| Crystal | Symmetry | Case | Theory | Remark | Magnetic moment per atom [μB/atom] | observed |
|---|---|---|---|---|---|---|
| Ba4Ni6WO16 | I-4m2, No. 119 | - | PBE+U | - | 0.2 | - |
| calcite-type FeBO3 | - | - | PBE | not the ground state | 1.0 | - |
| Hf2MoSnS8 | - | atomically thin sheet | LDA | - | 0.0 | - |
| Mn2HgTe3 | I-4m2 | spins alternating (100) planes | PBE | - | 0.0 | - |
| BaMoP2O8 | C2/m | +1% biaxial strain in the (001) plane | LDA | - | 0.2 | - |
| BiRuFe2O6 | R3 | +1% biaxial strain in the (0001) plane | PBEsol | doubtful | 0.1 | - |
| Mo3ReS4Se4 | P-6m2, No. 187 | - | PBE+D3(BJ) | - | 0.0 | - |
| CrRuCl6 | R3 | - | rev-vdW-DF2 | - | 0.2 | - |
| MnSe | R-3m, No. 166 | -1% biaxial strain in the (0001) plane | HSE06 | - | 0.0 | - |
| Co7Si4 | P-6m2, No. 187 | spins ferromagnetic | WC | - | 0.3 | - |
| Ti3Co3SiGe2 | P-62c, No. 190 | - | r²SCAN+rVV10 | - | 0.2 | - |
| TaTiO4 | P21/c | - | vdW-DF-cx | - | 0.2 | - |
| Ni | I4/mmm | - | r²SCAN | doubtful | 0.7 | Ni (Fm-3m): saturation moment per atom = 0.606 μB (at absolute zero) |
| rhombohedral BiFeO3 | - | +1% uniaxial strain along [11-20] | PBE | not the ground state | 0.8 | BiFeO3 (perovskite): saturation moment per atom = 0.01 μB (in a saturating field, 5 K, weak ferromagnetism of canted antiferromagnet, epitaxial film, SQUID magnetometry) |
| VRu2O6 | C2/c, No. 15 | - | PBE+U | - | 0.1 | - |
| Li2VSe2 | P-4m2, No. 115 | spins alternating (001) planes | HSE06 | - | 0.0 | - |
| HfVTi2O8 | Cmm2, No. 35 | +0.5% biaxial strain in the (100) plane | LAK | - | 0.1 | - |
| HfTi2VSe8 | P2/m, No. 10 | - | PBEsol | - | 0.1 | - |
| FeS | I-4m2, No. 119 | - | r²SCAN | doubtful: it relaxed to a cell whose proportions differ from the given one's by over 8% | 0.0 | - |
| oxygen-deficient perovskite Ca2Mn2O5 | Pbam | - | PBE+U | - | 0.9 | - |
| Ni9Al2Ge | P-3m1, No. 164 | - | vdW-DF2 | - | 0.1 | - |
| CrCoZnSi | F-43m | at 6 GPa | PBE | - | 0.8 | - |
| WMo2ReS8 | P3m1, No. 156 | +2.4% biaxial strain in the (0001) plane | PBE+D3(BJ) | - | 0.0 | - |
| Co2Pd | I4/mcm, No. 140 | - | SCAN | - | 1.4 | - |